Calculated properties

## α-cristobalite SiO2(101) terminated by 4.9 non-geminal single silanol groups per nm², reaction O-WCl4* + ZnEt2 → O-WEtCl3* + ZnEtCl (ligand swap with a co-reactant; following O-H* + WCl5 → O-WCl4* + HCl; the grafted W is bonded to one O and one OH of the surface), 1.63 nm² surface cell
transition-state theory on HSE06-D3(BJ)//r2SCAN+rVV10 results
remark: not checked against measurements
common logarithm of the rate constant in s⁻¹ for the adsorbed reactant to cross the barrier at 100 °C: 11.4
common logarithm of the rate constant in s⁻¹ for the adsorbed reactant to cross the barrier at 200 °C: 11.8
common logarithm of the rate constant in s⁻¹ for the adsorbed reactant to cross the barrier at 300 °C: 12.0
common logarithm of the rate constant in s⁻¹ for the adsorbed reactant to cross the barrier at 400 °C: 12.2